Calculated properties

[PBEsol] HfAg(001) (space group P4/nmm), 13.1-Å-thick slab: density of states within about 0.2 eV of the Fermi level = 0.920 states/eV per atom
[OFR2] Sc₄BiSb₂ (space group I4̄2d): density of states within about 0.4 eV of the Fermi level = 0.993 states/eV per atom
[HSE06] BaPdSbO₆ (space group P312), neutral interstitial Pd, 27-atom supercell, referenced to the pure elements (remark: doubtful: it includes the strain energy of another functional's geometry): defect formation energy = -4.51 eV
[r2SCAN+rVV10+SOC] Hf₂Ta₃VC₆ (space group C2/m), neutral vacant C site (next to 3 Hf and 3 Ta), calculated in a cell of 36 atoms: density of states within about 0.4 eV of the Fermi level = 0.306 states/eV per atom